When Co2Pd9Cu (space group P4/mmm) is calculated with r2SCAN, the NN Co–Pd separation is 2.69 angstrom, the NN Pd–Cu separation is 2.71 angstrom and the Pd–Pd nearest-neighbor distance is 2.71 angstrom.
When MgIr2In2 (space group Immm, orthorhombic) is calculated with r2SCAN, the Ir–Ir nearest-neighbor distance is 2.59 angstrom, the NN Mg–Ir separation is 2.64 angstrom and the NN Ir–In separation is 2.74 angstrom.
When KHg2PdBr8 (space group P-1, triclinic) is calculated with r2SCAN+rVV10, the NN Pd–Br separation is 2.47 angstrom, the NN Hg–Br separation is 2.65 angstrom and the NN K–Br separation is 3.31 angstrom.
When Ca2Pd3Ga5 (space group Ibam, orthorhombic) is calculated with r2SCAN, the NN Pd–Ga separation is 2.50 angstrom and the NN Ca–Ga separation is 3.12 angstrom.
We ran r2SCAN on Pt3Te2 (space group C2/c, monoclinic) and found that its NN Pt–Te separation is 2.63 angstrom.
We ran r2SCAN on Ti2PdAu2 (space group C2/m, monoclinic) and found that its NN Ti–Pd separation is 2.68 angstrom and its NN Ti–Au separation is 2.72 angstrom.
When BaPbCu2F8 (space group I422, tetragonal) is calculated with r2SCAN+U, the NN Cu–F separation is 1.89 angstrom, the NN Pb–F separation is 2.55 angstrom and the NN Ba–F separation is 2.65 angstrom.
We ran r2SCAN on ZnNbF6 (space group C2/m, monoclinic) and found that its NN Nb–F separation is 1.97 angstrom and its NN Zn–F separation is 2.00 angstrom.
When Ca2Cu3In5 (space group Cmc2_1, orthorhombic) is calculated with r2SCAN, the NN Cu–In separation is 2.66 angstrom and the NN Ca–Cu separation is 2.97 angstrom.
When Rb3Tl3CoF8 (space group R-3m, rhombohedral) is calculated with r2SCAN+U, the NN Co–F separation is 2.09 angstrom, the NN Rb–F separation is 2.73 angstrom and the NN Tl–F separation is 2.73 angstrom.
We ran r2SCAN on Ca2MnPt4Ge3 (space group P-4m2, tetragonal) and found that its NN Pt–Ge separation is 2.42 angstrom, its NN Mn–Pt separation is 2.55 angstrom and its NN Ca–Ge separation is 3.22 angstrom.
We ran r2SCAN+rVV10 on C24H38N6O4P2PdS4 (space group P-1, triclinic) and found that its NN P–S separation is 2.01 angstrom and its NN Pd–S separation is 2.31 angstrom.
When V6O7F5 (space group P1, triclinic) is calculated with r2SCAN+U, the NN V–O separation is 1.75 angstrom and the NN V–F separation is 2.01 angstrom.
We ran r2SCAN on ScFeRhSi2 (space group I-4m2, tetragonal) and found that its NN Fe–Si separation is 2.31 angstrom, its NN Rh–Si separation is 2.31 angstrom and its NN Sc–Si separation is 3.02 angstrom.
We ran r2SCAN on YPdGe3 (space group Cmmm, orthorhombic) and found that its NN Pd–Ge separation is 2.40 angstrom, its Ge–Ge nearest-neighbor distance is 2.45 angstrom and its NN Y–Ge separation is 3.18 angstrom.
When Ca2MgGa3 (space group Cm, monoclinic) is calculated with r2SCAN, the Ga–Ga nearest-neighbor distance is 2.60 angstrom, the NN Mg–Ga separation is 2.70 angstrom and the NN Ca–Ga separation is 3.12 angstrom.